crystal & symmetry & case & theory & result & experiment \\
\hline
FeKRb₂F₅ & Pmm2, No. 25 & - & r2SCAN+U & ρ 3.66 g/cm^3; energy relative to competing phases 24 meV per atom & - \\
Mn₄Sb₂Se & P4₂/nmc, No. 137 & - & r2SCAN+rVV10 & ρ 5.18 g/cm^3; energy relative to competing phases 92 meV per atom; cohesion energy 3.48 eV atom⁻¹ & - \\
InPtLi & Fdd2, No. 43 & - & DFT (r2SCAN) & ρ 10.89 g/cm^3; energy relative to competing phases 69 meV per atom; cohesion energy 3.80 eV atom⁻¹; DOS(EF) 0.27 per eV per atom & - \\
YI₉ & R-3c, No. 167 & - & r2SCAN+rVV10 & ρ 4.53 g/cm^3; cohesion energy 2.29 eV atom⁻¹ & - \\
Sn₅Li₂ & P4/mbm, No. 127 & - & DFT (PBE) & ρ 5.96 g/cm^3; energy relative to competing phases 4 meV per atom; cohesion energy 2.91 eV atom⁻¹; DOS(EF) 0.41 per eV per atom & - \\
Ni₃CoGdB & P6/mmm, No. 191 & - & DFT (r2SCAN) & ρ 8.96 g/cm^3; energy relative to competing phases 43 meV per atom; cohesion energy 5.16 eV atom⁻¹; DOS(EF) 0.64 per eV per atom & - \\
AlYb₂Si₂ & P4/mbm, No. 127 & - & DFT (r2SCAN) & ρ 7.15 g/cm^3; energy relative to competing phases -24 meV per atom; cohesion energy 4.05 eV atom⁻¹; DOS(EF) 0.92 per eV per atom & - \\
manganese dioxide & Pa-3, No. 205 & - & DFT (r2SCAN) & ρ 5.67 g/cm^3; energy relative to competing phases 171 meV per atom; cohesion energy 4.81 eV atom⁻¹ & MnO2 (phase not stated): density = 5 g/cm³ (298 K), cohesive energy = 4.5 eV per atom \\
In₅Ag₈Mg₃ & Pm-3m, No. 221 & no spin & DFT (r2SCAN) & ρ 8.19 g/cm^3; cohesion energy 2.61 eV atom⁻¹; DOS(EF) 0.22 per eV per atom & - \\
Al₂Li₂SeSCl₄ & P-1, No. 2 & - & r2SCAN+rVV10 & ρ 2.46 g/cm^3; energy relative to competing phases 45 meV per atom; cohesion energy 3.86 eV atom⁻¹ & - \\
iridium trifluoride & R-3c, No. 167 & - & DFT (r2SCAN) & ρ 8.56 g/cm^3; energy relative to competing phases -52 meV per atom; cohesion energy 3.97 eV atom⁻¹ & - \\
TaZrN₂ & P6₃/mmc, No. 194 & - & DFT (PBE) & ρ 10.98 g/cm^3; energy relative to competing phases 102 meV per atom; cohesion energy 7.55 eV atom⁻¹; DOS(EF) 0.47 per eV per atom & - \\